First-principles data

compound & symmetry & case & functional & remark & theoretical smallest direct gap [eV] \\
\hline
triclinic C4H10Se & #1 & - & MS-PBEl & - & 4.138 \\
orthorhombic magnesium mercury zinc telluride (MgHgZn2Te4) & #38 & - & ωB97X & - & 5.562 \\
TiPtSn2S8 & P2/m & - & HSE06+D3(BJ) & - & 1.297 \\
trigonal tin zinc telluride (SnZnTe2) & #156 & - & B1WC & doubtful & 0.679 \\
orthorhombic hafnium zirconium titanium oxide (HfZr2TiO8) & #21 & biaxially strained by +3% in the (010) plane, cell otherwise fixed & DSH & - & 5.551 \\
monoclinic YHO2 & #11 & - & HSE06 & - & 5.881 \\
Ba2ScBiO6 & R-3 & - & PBEsol & - & 1.889 \\
trigonal scandium silver selenide (ScAgSe2) & #156 & - & LDA & - & 1.136 \\